Calculated properties

DFT (PBE) gives Ta₆CN₂ in P312 a volume of 13.6 Å³/atom.